| crystal | system | functional | remark | quadrupole coupling C_Q of ⁶⁷Zn [MHz] |
|---|---|---|---|---|
| In-Zn-O in the amorphous phase (In:Zn at. ratio 1:2) | Zn atom (bonded to 4 O; 3.92 Å from the defect) at interstitial H (charge +1; as a hydroxyl; nearest metals Zn at 2.4 Å, Zn at 2.5 Å, Zn at 2.6 Å, In at 2.7 Å and Zn at 3.0 Å) | LAK on r2SCAN geometries | such values missed their lab check; a learned potential made the glass | -17.9 |